Simulation summary

HSE06-D3//r2SCAN+rVV10 run on Sn(NMe2)4 adsorbed on Si(100)-(2×1), with one OH and one H on each dimer, and every OH on the same side of the row, molecular adsorption, coverage 0.85 nm⁻² (remark: not checked against measurements; at best metastable, as a reacted form is lower in r2SCAN+rVV10) finished: adsorption energy (negative if bound) = -1.22 eV
RPBE-D3//r2SCAN+rVV10 run on SiH2(NMe2)2 adsorbed on amorphous HfO2 with 6.7 OH per nm², molecular adsorption, coverage 0.84 nm⁻² (remark: not checked against measurements; one small patch, and a learned potential made the glass) finished: adsorption energy (negative if bound) = -1.04 eV
RPBE//rev-vdW-DF2 run on SiH₄ adsorbed on Cl-precovered Rh(111) with 4.0 Cl atoms per nm², lateral cell area: 1.01 nm² (remark: the same calculation in rev-vdW-DF2 missed its lab check on clean surfaces; an adsorbed state may be short-lived; it may split as it lands) finished: adsorption energy E_ads (negative = bound) = 0.16 eV
RPBE-D3//r2SCAN+rVV10 run on Hf(OEt)4 adsorbed on amorphous SiO2 with 4.1 OH per nm², molecular adsorption, coverage 0.34 nm⁻² (remark: the same calculation in r2SCAN+rVV10 missed its lab check; one small patch, and a learned potential made the glass; counts from the monomer, though the vapour can be largely dimers; the surface is metastable, as it has a lower form; at best metastable, as a reacted form is lower in r2SCAN+rVV10) finished: adsorption energy (negative if bound) = -1.31 eV
vdW-DF2 run on Zr(NEtMe)4 adsorbed on Mo(110), with half a layer of O in threefold hollows (2×1), molecular adsorption, coverage 0.55 nm⁻² (remark: not checked against measurements; at best metastable, as a reacted form is lower in r2SCAN+rVV10) finished: adsorption energy (negative if bound) = -1.52 eV
r2SCAN+rVV10 run on SiH₂Br₂ adsorbate on the clean (111) surface of copper, molecular adsorption, coverage 1.14 nm⁻² (remark: this method missed its lab check; at best metastable, as a reacted form is lower in r2SCAN+rVV10) finished: adsorption energy (negative if bound) = -0.94 eV
ωB97M-V//r2SCAN+rVV10 run on GaMe2Cl adsorbed on hydroxylated α-Al2O3(0001), with 15.3 bridging OH per nm², molecular adsorption, coverage 0.73 nm⁻² (remark: not checked against measurements; counts from the monomer, though the vapour can be largely dimers) finished: adsorption energy (negative if bound) = -1.48 eV
optB88-vdW//rev-vdW-DF2 run on CpH adsorbed on Ru(10-11) (remark: the same calculation in rev-vdW-DF2 missed its lab check; some starts fell apart, so it may be short-lived) finished: adsorption energy E_ads (negative = bound) = -2.50 eV, formation energy relative to CH₄(g) and H₂(g) = 3.48 eV
r2SCAN+rVV10 run on ZnEt2 adsorbed on hydroxylated monoclinic ZrO2(-111), with 4.5 bridging OH per nm², molecular adsorption, coverage 0.75 nm⁻² (remark: not checked against measurements; a bond of the surface opens) finished: adsorption energy (negative if bound) = -1.54 eV
HSE06-D3//r2SCAN+rVV10 run on EtSH adsorbed on bare anatase TiO2(101), molecular adsorption, coverage 0.86 nm⁻² (remark: not checked against measurements) finished: adsorption energy (negative if bound) = -1.11 eV
RPBE//rev-vdW-DF2 run on NiF₂ adsorbate on Ni-terminated δ-Ni₂Si(100) (lattice axes b < a < c) (remark: the same calculation in rev-vdW-DF2 missed its lab check; a pose with a barely broken bond is lower; some starts fell apart, so it may be short-lived) finished: adsorption energy E_ads (negative = bound) = -2.01 eV, formation energy E_f with respect to solid nickel and gaseous HF and H₂ = 0.03 eV
rev-vdW-DF2 run on CH₂NH(ads) on CoAl(110) with Al/Co termination (remark: this method missed its lab check) finished: adsorption energy E_ads (negative = bound) = -2.01 eV, formation energy w.r.t. CH₄(g) + NH₃(g) + H₂(g) = 0.40 eV
RPBE//rev-vdW-DF2 run on CuCl adsorbed on Al-terminated θ-CuAl2(001) precovered with 2.7 Al per nm², lateral cell area: 1.46 nm² (remark: the same calculation in rev-vdW-DF2 missed its lab check on clean surfaces; the surface itself rearranges; an adsorbed state may be short-lived) finished: adsorption energy E_ads (negative = bound) = -3.24 eV
rev-vdW-DF2 run on AlH2(MeCp) adsorbed on Al/Sc-terminated Al3Sc(111) (remark: this method missed its lab check; some starts fell apart, so it may be short-lived) finished: adsorption energy E_ads (negative = bound) = -1.81 eV, formation energy E_f with respect to solid aluminum and gaseous CH₄ and H₂ = 5.28 eV
optB88-vdW//rev-vdW-DF2 run on HCN adsorbed on W(110) (remark: the same calculation in rev-vdW-DF2 missed its lab check) finished: adsorption energy E_ads (negative = bound) = -3.44 eV, formation energy w.r.t. CH₄(g) + NH₃(g) + H₂(g) = -0.34 eV
r2SCAN+rVV10//rev-vdW-DF2 run on C₂H₄ adsorbed on the Ir(111) surface precovered with 3.9 × 10^14 CO/cm², lateral cell area: 1.03 nm² (remark: the same calculation in rev-vdW-DF2 missed its lab check on clean surfaces) finished: adsorption energy E_ads (negative = bound) = -1.44 eV, adsorption energy penalty vs. the clean surface (positive = weaker binding) = 0.16 eV